First-principles data

According to DFT (r2SCAN), Sr₄Rh₃C₅ (C2/m, no. 12) has an ε′(633 nm) of 5.2 and an imaginary part of the relative permittivity at 633 nm of 8.0.
According to DFT (r2SCAN), Zr₅Si₄ (P6₃/mcm, no. 193) has an ε′(633 nm) of 5.8 and an imaginary part of the relative permittivity at 633 nm of 21.
At the DFT (r2SCAN) level, Hf₂ZrAu₆ (C2/m, no. 12) shows an ε′(633 nm) of 5.7 and an imaginary part of the relative permittivity at 633 nm of 18.
According to DFT (r2SCAN), DyCoIn₅ (P4/mmm, no. 123) has an ε′(633 nm) of 10 and an imaginary part of the relative permittivity at 633 nm of 36.
At the r²SCAN+U level, Sr₂FeGeO₆ (Fm-3m, no. 225) shows an ε′(633 nm) of 2.4 and an imaginary part of the relative permittivity at 633 nm of 1.4.
According to DFT (r2SCAN), Cu₃TeS₄ (Pmn2₁, no. 31) has an ε′(633 nm) of 3.9 and an imaginary part of the relative permittivity at 633 nm of 16.
According to DFT (r2SCAN), Mg₅RhAg₄ (P4/mmm, no. 123) has an ε′(633 nm) of -12 and an imaginary part of the relative permittivity at 633 nm of 13.
According to DFT (r2SCAN), MnCoRhSb (F-43m, no. 216) has an ε′(633 nm) of 17 and an imaginary part of the relative permittivity at 633 nm of 12.